When tetragonal La2 Pd3 Sb4 Ti1 in P4̄m2, No. 115 is calculated with r²SCAN, the n(Pd 4d) per atom summed over filled states is 9.4, the DOS-weighted average of E − EF over occupied Pd 4d states is -3.58 eV, the n(Sb 5s) per atom summed over filled states is 1.6, the DOS-weighted average of E − EF over occupied Sb 5s states is -10.03 eV, the n(Sb 5p) per atom summed over filled states is 3.5 and the DOS-weighted average of E − EF over occupied Sb 5p states is -3.64 eV.
We ran r²SCAN+rVV10 on monoclinic C₈H₄K₂O₄ in P2₁/c, No. 14 and found that its n(K 3p) per atom summed over filled states is 6.0, its occupied K 3p band center relative to the valence band maximum is -11.16 eV, its n(H 1s) per atom summed over filled states is 0.7, its occupied H 1s band center relative to the valence band maximum is -5.31 eV, its n(C 2p) per atom summed over filled states is 2.6 and its occupied C 2p band center relative to the valence band maximum is -4.35 eV.
When orthorhombic I5 Li1 Pb1 Rb2 in Cmc2₁, No. 36 is calculated with r²SCAN+rVV10, the n(Rb 4p) per atom summed over filled states is 6.0, the occupied Rb 4p band center relative to the valence band maximum is -9.76 eV, the n(Pb 6s) per atom summed over filled states is 2.0, the occupied Pb 6s band center relative to the valence band maximum is -6.79 eV, the n(Pb 6p) per atom summed over filled states is 1.6 and the n(I 5p) per atom summed over filled states is 5.5.
When rhombohedral Sc1 Te2 Y1 in R3m, No. 160 is calculated with r²SCAN+rVV10, the n(Y 4d) per atom summed over filled states is 2.3, the DOS-weighted average of E − EF over occupied Y 4d states is -2.91 eV, the n(Sc 3d) per atom summed over filled states is 1.9, the DOS-weighted average of E − EF over occupied Sc 3d states is -2.95 eV, the n(Te 5s) per atom summed over filled states is 1.7 and the DOS-weighted average of E − EF over occupied Te 5s states is -12.75 eV.
When monoclinic Cr1 Se3 Ti1 in P2₁/m, No. 11 is calculated with r²SCAN, the n(Cr 3d) per atom summed over filled states is 4.8, the DOS-weighted average of E − EF over occupied Cr 3d states is -2.81 eV, the n(Ti 3d) per atom summed over filled states is 2.7, the DOS-weighted average of E − EF over occupied Ti 3d states is -2.63 eV, the n(Se 4p) per atom summed over filled states is 4.6 and the DOS-weighted average of E − EF over occupied Se 4p states is -3.63 eV.
We ran r²SCAN+rVV10 on rhombohedral Cl3 Cs8 F3 O1 in R3̄m, No. 166 and found that its n(Cs 5p) per atom summed over filled states is 5.9, its occupied Cs 5p band center relative to the valence band maximum is -8.45 eV, its n(O 2p) per atom summed over filled states is 5.4, its occupied O 2p band center relative to the valence band maximum is -0.06 eV, its n(Cl 3p) per atom summed over filled states is 5.8 and its occupied Cl 3p band center relative to the valence band maximum is -2.89 eV.
We ran r²SCAN on trigonal As2 Sr1 Zn2 in P3̄m1, No. 164 and found that its n(Zn 3d) per atom summed over filled states is 10, its occupied Zn 3d band center relative to the valence band maximum is -7.35 eV, its n(As 4s) per atom summed over filled states is 1.8, its occupied As 4s band center relative to the valence band maximum is -10.94 eV, its n(As 4p) per atom summed over filled states is 4.8 and its occupied As 4p band center relative to the valence band maximum is -2.66 eV.
We ran r²SCAN on BaAu2SnGe in P4/nmm and found that its n(Ba 5p) per atom summed over filled states is 6.0, its DOS-weighted average of E − EF over occupied Ba 5p states is -13.54 eV, its n(Au 5d) per atom summed over filled states is 9.6, its DOS-weighted average of E − EF over occupied Au 5d states is -4.86 eV, its n(Sn 5s) per atom summed over filled states is 1.7 and its DOS-weighted average of E − EF over occupied Sn 5s states is -7.32 eV.